Simulation summary

We ran RPBE//rev-vdW-DF2 on chd* → cyclo[CH2CHCHCHCHCH]* + H* on the (110) facet of Mo precovered with 10.7 CO per square nanometre (1.12 nm² cell, chd: 1,3-cyclohexadiene) and found that its ETS − EIS, with the adsorbed reactant as initial state is 3.48 eV.
When the reaction CHCF2* → CCF2* + H* on Rh(100) is calculated with rev-vdW-DF2 (remark: this method missed its lab check), the ETS − EIS, with the adsorbed reactant as initial state is 0.36 eV.
When CH3CH2CHC(a) → CH3CHCHC(a) + H(a) on the Ir(100) facet is calculated with optB88-vdW//rev-vdW-DF2 (remark: the same calculation in rev-vdW-DF2 missed its lab check), the ETS − EIS, with the adsorbed reactant as initial state is 0.60 eV.